Simulation summary

DFT (PBE) gives Hf3Ni4 (R-3) a formation energy of -0.49 eV atom⁻¹. DFT (PBE) gives SrLa2TiO6 (R32) (remark: doubtful: it includes the strain energy of another functional's geometry) a formation energy of -2.93 eV atom⁻¹. PET-OMat-S (machine-learned potential) predicts that SrNi2As2 (P4/nmm) has a formation energy of -0.65 eV atom⁻¹. MACE-MPA-0+D3(BJ) (machine-learned potential) gives Be3Cd2Zn2Se7 (R3m) a formation energy of -0.60 eV atom⁻¹. DFT (LDA) gives Al4P3N (P-43m) a formation energy of -0.74 eV atom⁻¹. DFT (r2SCAN) predicts that NbSSe (R3m) (remark: doubtful: it includes the strain energy of another functional's geometry) has a formation energy of -1.10 eV atom⁻¹. DFT (PBEsol) predicts that B2 RhFe (Pm-3m) has a formation energy of 0.03 eV atom⁻¹. DFT (PBEsol) gives PdNiSn2 (P21/m) (remark: doubtful: it includes the strain energy of another functional's geometry) a formation energy of -0.38 eV atom⁻¹. MACE-MPA-0 (machine-learned potential) gives KTiPI (R3m) a formation energy of -0.82 eV atom⁻¹. PET-OMat-S (machine-learned potential) gives TaSiC2 (P63mc) a formation energy of 0.08 eV atom⁻¹. DFT (PBE) predicts that WMoSSe3 (P3m1) (remark: doubtful: it includes the strain energy of another functional's geometry) has a formation energy of -0.66 eV atom⁻¹. DFT (LDA) predicts that Au6SbAsO8 (P23) (remark: doubtful: it includes the strain energy of another functional's geometry) has a formation energy of -0.31 eV atom⁻¹.